DFT results

1. baddeleyite (zirconium oxide), scandium–vacancy defect pair (Sc_Zr–V_O), charge 0, spin 1/2, on the O site with 3 Zr at a mean 2.09 Å, about C1 symmetry, nucleus: Zr with 6 O at 2.04 to 2.26 Å, 3.45 Å from the atom with the most spin: DD-PBE0 on HSE06 geometries (remark: hardly checked against measurements for such a metal; the orbital term is left out, and may be large; the isotropic part lacks core polarization) b(⁹¹Zr) (axial hf coupling, A∥ = a + 2b) -11.4 MHz
2. hafnium zirconate (HfZrO4) [Pc], scandium–titanium defect pair (Sc_Hf–Ti_Hf), polar orthorhombic phase, Hf and Zr in alternate (001) planes, charge 0, spin 1/2, about C1 symmetry, nucleus: Zr with 7 O at 2.02 to 2.29 Å, 2.28 Å from the atom with the most spin: HSE (remark: hardly checked against measurements for such a metal; a lower, rearranged state exists; the isotropic part lacks core polarization) b(⁹¹Zr) (axial hf coupling, A∥ = a + 2b) -0.33 MHz